Calculated properties

PBEsol gives NiAl (CsCl prototype), Σ3 (111)[1-10] symmetric tilt grain boundary, Sn on Al site (solute coverage of one atom per 0.57 nm²) (remark: not checked against measurements) a segregation energy from a substitutional site in bulk NiAl (negative if bound) (most stable site) of -0.82 eV. HSE06 predicts that C substituting for O, with H added, near the a-Al$_2$O$_3$/a-InGaZn$_4$O$_7$ interface (a-InGaZn$_4$O$_7$ side of interface 1, d = 1.9 Å) (remark: one site in one model) has a net spin moment (charge state +3) of 0.00 μB.